DFT results

Within PBEsol ΔSCF on r²SCAN+rVV10 geometries, a C atom (in C6H20GeHfN3O3; bonded to 3 H and N; one of 6 alike) of the adsorbed product of the step Ge-O-H* + Hf(NMe2)4 → Ge-O-Hf(NMe2)3* + HNMe2 (earlier: GeCl4 binds at O-H and loses Cl as HCl, then H2O replaces the grafted group's Cl with OH, releasing HCl (three times)) on (101)-oriented α-cristobalite SiO2 with a single-silanol surface concentration of 4.9 × 10¹⁴ cm⁻² (θ = 0.61 nm⁻²) (remark: its lab check passed, but had no case like this; the product may have lower forms) is found to have a core-level C 1s binding energy (from the vacuum level of the adsorbate-free surface, calibrated to one measured line) of 290.57 eV.